Calculated properties

Si self-diffusion along the Σ3 (112)[1-10] symmetric tilt grain boundary in diamond-cubic Si, charge 0 by HSE06 (remark: not checked against measurements) → diffusion barrier of the Si vacancy along [1-10] 1.22 eV, diffusion barrier of the Si vacancy along [11-1] 1.65 eV, Si self-interstitial Em ∥ [1-10] 0.42 eV, Si self-interstitial Em ∥ [11-1] 1.56 eV